First-principles data

We ran HSE06 hybrid DFT on the Si–La complex (Si_Hf–La_Hf) in HfZrO4 (hafnium zirconate) in Pc, #7 (polar orthorhombic phase, Hf and Zr in alternate (001) planes, charge 0, spin 1/2, about C1 symmetry, nucleus: Hf with 7 O at 2.07 to 2.20 Å, 2.14 Å from the atom with the most spin) (remark: a lower, rearranged state exists; the isotropic part lacks core polarization) and found that its principal component of A(¹⁷⁷Hf) with the smallest absolute value is -13.5 MHz, its intermediate-magnitude principal value of the ¹⁷⁷Hf hyperfine tensor is -14.0 MHz and its principal component of A(¹⁷⁷Hf) with the largest absolute value is -15.3 MHz.

When the S–Ba complex (S_O–Ba_Hf) in monoclinic hafnium(IV) oxide in P21/c, #14 (charge +1, spin 1/2, on the O site with 3 Hf at a mean 2.08 Å, about C1 symmetry, nucleus: Hf with 6 O at 2.02 to 2.22 Å and 1 S at 2.48 Å, 2.48 Å from the atom with the most spin) is calculated with HSE06 hybrid DFT (remark: this charge is never the stable one; the isotropic part lacks core polarization), the principal component of A(¹⁷⁷Hf) with the smallest absolute value is -11.3 MHz, the intermediate-magnitude principal value of the ¹⁷⁷Hf hyperfine tensor is -12.8 MHz and the principal component of A(¹⁷⁷Hf) with the largest absolute value is -14.9 MHz.